Simulation summary

Formula  Space group  Case  Functional  Remark  Result
hydroxylated monoclinic ZrO2(-111) surface (4.5 bridging OH/nm²)  -  surface O atom (bonded to H and Zr; accepting an H bond from N; 0.4 Å above the adsorbate-free surface's top heavy atom) beside intact adsorbed BuNH2, at a coverage of 0.75/nm²  PBEsol ΔSCF on r2SCAN+rVV10 geometries  its lab check passed, but had no case like this; a bond of the surface opens  binding energy Eb of the oxygen 1s level with respect to the vacuum level of the surface without adsorbates (calibrated to one measured line) 535.63 eV; O 1s binding energy shift relative to the substrate peak 0.80 eV
WN  Pm-3m  N-site Sn (SnN), chemical-potential range limited by precipitation of the pure elements or by vacancies forming spontaneously, without other compounds as competing phases  RPBE on r2SCAN geometries  not checked against measurements  solution energy of Sn under W-rich conditions, relative to bulk Sn 5.20 eV; solution energy of Sn under N-rich conditions, relative to bulk Sn 5.68 eV
Zr-alloyed SrTiO3 perovskite with 1 Zr on the Ti sublattice per 4 formula units  -  (111) film clamped to the lattice of SrRuO3, space group P1, pseudocubic axes a ≤ b ≤ c  LDA  the same calculation in r2SCAN+rVV10 missed its lab check; for one orientation of the dopants; the cell is polar, so this may be a frozen ferroelectric's response; r2SCAN+rVV10 missed a lab check of how strain shifts anatase's soft mode; omits the quantum motion that keeps real SrTiO3 non-polar  soft-mode share of the c-axis lattice permittivity 0.18
PH3 on clean TaC(100)  -  molecular adsorption, coverage 0.78 nm⁻²  r2SCAN+rVV10  -  shortest bond length between an P atom of the adsorbate and an Ta atom of the surface 2.61 Å; largest change in d(P–H) from the free to the adsorbed molecule -0.006 Å
bare β-Mo2N(001)  -  ordered monolayer of the amine C18H39N (R-NH2 → RNH2*, R = octadecyl), coverage 5.54 molecules nm⁻², 1 per surface cell  r2SCAN+rVV10 on rev-vdW-DF2 geometries  this kind of calculation missed its lab check; r2SCAN+rVV10's magnetism here may be an artefact; such changes were mostly too negative  work function shift relative to the uncoated surface -2.54 eV
SiH(SiH3)(OH)-H + HF (Si-H cleavage in water, Si cluster model)  -  3 additional explicit water molecules, 1 M etchant, associative mechanism  ωB97M-V/SMD//B3LYP-D4  this method missed its lab check; the change with temperature is unreliable  Gibbs free energy barrier at 80 °C (largest rise from the reactants or any preceding minimum) 73.2 kJ/mol; log10 of the reaction rate per bond in 1/s from the Eyring equation at 80 °C with 1 M etchant 2.0
bare TiN(100)  -  W atom (in F4W; bonded to 4 F, and to N and 2 Ti of the surface) of the adsorbed product of the step WF5* → WF4* + F* (earlier: WF6 dissociates at its bond to F), coverage 0.86 per nm²  PBEsol ΔSCF on r2SCAN+rVV10 geometries  not checked against measurements; the product may have lower forms; less sure for a transition metal in a compound  work-function-corrected W 4f7/2 binding energy shift vs. W with 6 bonded F neighbours in WF6 vapour (Φ of the adsorbate-free surface added) -10.02 eV
amorphous Ga-Zn oxide (Ga:Zn = 1:5)  -  Zn atom (neighbours O at 1.94, 1.94, 1.94 and 2.11 Å; nearest metal Zn at 2.86 Å; 7.27 Å from the defect) at an O vacancy holding one H (charge 0; as H on metal; the missing O was bonded to 1 Ga and 2 Zn; nearest metals Zn at 1.8 Å, Zn at 2.1 Å, Zn at 2.7 Å, Ga at 2.7 Å and Zn at 2.8 Å)  r²SCAN  not checked against measurements; a learned potential made the glass; the isotropic part lacks core polarization; this form is never the stable one in HSE06  ⁶⁷Zn isotropic hf coupling 9.6 MHz; smallest-magnitude ⁶⁷Zn A-tensor principal component 8.6 MHz; zinc-67 principal hyperfine parameter A of intermediate magnitude 8.9 MHz; principal ⁶⁷Zn hyperfine coupling constant of largest magnitude 11.3 MHz
β-Si3N4(0001) (NH2: 6.0 nm⁻², NH: 6.0 nm⁻²)  -  etch step (*N)Si(OH)3 + H2O(g) + H2O(g) → *NH + H2O(g) + Si(OH)4(g) (H2O breaking the last Si-N back bond, with a second H2O as the proton's relay; once the site has reacted with 2 H2O), 1.50 nm² surface cell  rev-vdW-DF2//r2SCAN+rVV10  not checked against measurements  energy change on co-adsorbing the two unreacted molecules (negative means bound) -1.21 eV; overall reaction energy (isolated reactants to isolated products) -0.03 eV; ΔE (separated reactants → adsorbed products) -1.46 eV; combined desorption energy of the two volatile products 1.42 eV
diamond cubic Si  -  Bi-Se pair (BiSi–SeSi), charge 0, spin 1/2, about C3v symmetry, nucleus: Si with 4 Si at 2.34 to 2.36 Å, 5.79 Å from the atom with the most spin, mean of 3 alike  r2SCAN on HSE06 geometries  probably depends on the cell's size; the isotropic part lacks core polarization  isotropic part of the ²⁹Si hyperfine tensor -18.8 MHz; axial component b of the ²⁹Si hyperfine tensor (A∥ = a + 2b) -0.52 MHz
bare Ag(111)  -  ordered monolayer of the alcohol C4H10O (R-OH → RO* + ½ H2, R = butyl)  BEEF-vdW on rev-vdW-DF2 geometries  not checked against measurements; a small difference, which magnifies errors  reaction energy per additional molecule as coverage goes from 3.97 to 4.63 nm⁻² (negative if favourable) 0.0 eV; reaction energy per additional molecule as coverage goes from 4.63 to 5.56 nm⁻² (negative if favourable) 1.2 eV
protonolysis reaction Sn(CH3)4(g) + HCOOH(g) → Sn(HCOO)(CH3)3(g) + CH4(g)  -  -  transition-state theory with Eckart tunneling on PW6B95-D3(BJ)//ωB97X-D3(BJ)  the same calculation in ωB97M-V missed its lab check on rates  log10 rate constant (cm3 molecule-1 s-1, 100 °C, high-P limit) -28.1; log10 rate constant (cm3 molecule-1 s-1, 200 °C, high-P limit) -25.2; log10 rate constant (cm3 molecule-1 s-1, 300 °C, high-P limit) -23.2; log10 rate constant (cm3 molecule-1 s-1, 400 °C, high-P limit) -21.8
WC  P-6m2  WC-type phase, under pure shear stress on (11-22) along [-1-123]  r²SCAN  -  small-strain shear modulus 332 GPa
[Sc(SO4)(H2O)5]⁺ + SO4²⁻ ⇌ [Sc(SO4)2(H2O)4]⁻ + H2O (aq)  -  ligand, in any protonation state: sulfate  r2SCAN-D4/SMD//B3LYP-D4 with no outer waters  the same calculation in ωB97M-V/SMD missed its lab check; the method's mean absolute error on like measurements is 10.1 log units  log10 K_assoc at T = 25 °C 13.2
glassy Ga2O3  -  Ga atom (with a share of the trapped electrons; neighbours O at 1.88, 1.97, 2.08 and 2.08 Å; nearest metal Ga at 2.54 Å; 1.65 Å from the defect) at an O vacancy (charge 0; the missing O was bonded to 3 Ga; nearest metals Ga at 1.4 Å, Ga at 1.7 Å, Ga at 2.3 Å, Ga at 3.0 Å and Ga at 3.6 Å)  r²SCAN  such values missed their lab check; a learned potential made the glass  quadrupole interaction constant C_Q of the ⁷¹Ga nucleus -27.2 MHz; quadrupolar asymmetry 0.18
hydroxylated α-cristobalite SiO2(101) (single silanols, 4.9 OH/nm²)  -  reaction O-Sn(OMe)3* + NH3 → O-Sn(NH2)(OMe)2* + MeOH (co-reactant's ligand exchange; following O-H* + Sn(OMe)4 → O-Sn(OMe)3* + MeOH; the grafted Sn is bonded to one O and one OH of the surface), 1.63 nm² supercell  rev-vdW-DF2//r2SCAN+rVV10  not checked against measurements  adsorption energy E_ads of the reactant (negative = exothermic) -1.07 eV; overall reaction energy ΔE (isolated reactants → isolated products) 0.39 eV; ΔE_rxn (separated reactants → separated products, best site found) 0.10 eV; energy of the adsorbed products relative to the separated reactants, prior to desorption -0.50 eV; desorption energy of the gas-phase product 0.89 eV